1. cubic diamond (carbon), Cr_C, charge 0, spin 1, about Td symmetry, nucleus: C with 4 C at 1.50 to 1.56 Å, 2.57 Å from the atom with the most spin, mean of 12 alike: HSE smallest-magnitude principal component of the carbon-13 HFC tensor 11.7 MHz, principal ¹³C hyperfine coupling constant of intermediate magnitude 11.7 MHz, principal ¹³C hyperfine coupling constant of largest magnitude 16.5 MHz, core-polarization correction to the ¹³C Fermi-contact hyperfine coupling -0.69 MHz
2. ordered Hf0.5Zr0.5O2 [Pc, No. 7], C_O–Mg_Hf pair, polar orthorhombic phase, Hf and Zr in alternate (001) planes, charge +1, spin 1/2, on the O site with 2 Hf and 1 Zr at a mean 2.11 Å, about C1 symmetry, nucleus: C with 2 O at 1.38 to 1.41 Å, 1 Mg at 2.23 Å and 1 Hf at 2.26 Å, part of the defect and with the most spin: HSE (remark: this charge is never the stable one) smallest-magnitude principal component of the carbon-13 HFC tensor 9.21 MHz, principal ¹³C hyperfine coupling constant of intermediate magnitude 12.0 MHz, principal ¹³C hyperfine coupling constant of largest magnitude 194 MHz, core-polarization correction to the ¹³C Fermi-contact hyperfine coupling -68.8 MHz
3. β-Ga2O3 [C2/m], C on O's site next to Ca on Ga's site, charge 0, spin 1/2, on the O site with 3 Ga at a mean 1.91 Å and the Ga site with 6 O at a mean 2.00 Å, about C1 symmetry, nucleus: C with 1 O at 1.42 Å, 2 Ga at 1.95 to 2.06 Å and 1 Ca at 2.58 Å, part of the defect and with the most spin: HSE smallest-magnitude principal component of the carbon-13 HFC tensor 25.2 MHz, principal ¹³C hyperfine coupling constant of intermediate magnitude 30.6 MHz, principal ¹³C hyperfine coupling constant of largest magnitude 230 MHz, core-polarization correction to the ¹³C Fermi-contact hyperfine coupling -77.8 MHz
4. 4H-silicon carbide, Be_C, 4H polytype, charge +3, spin 1/2, on the quasi-cubic site of C, about C1 symmetry, nucleus: C with 4 Si at 1.85 to 1.89 Å, 1.85 Å from the atom with the most spin: HSE smallest-magnitude principal component of the carbon-13 HFC tensor 14.9 MHz, principal ¹³C hyperfine coupling constant of intermediate magnitude 15.4 MHz, principal ¹³C hyperfine coupling constant of largest magnitude 27.5 MHz, core-polarization correction to the ¹³C Fermi-contact hyperfine coupling -3.71 MHz